monoclinic NiPdI₄ (space group C2/m, no. 12) | r2SCAN+U+rVV10 | electron effective mass at 11° from the c axis 0.38 m₀ | electron mass parallel to the b-axis 0.42 m₀ | effective electron mass at 11° to the a* axis 0.99 m₀
trigonal TlAgRhF₆ (space group P312, no. 149) | r2SCAN meta-GGA | in-plane electron effective mass m*ab 5.7 m₀ | electron effective mass me* along the c direction 8.9 m₀
monoclinic Cu(O₂)F₂ (space group C2/m, no. 12) | r2SCAN+rVV10 | electron mass parallel to the b-axis 7.3 m₀
monoclinic RbCl₂F₈ (space group C2/m, no. 12) | r2SCAN meta-GGA | electron effective mass me* along the a direction 39 m₀ | electron mass parallel to the b-axis 43 m₀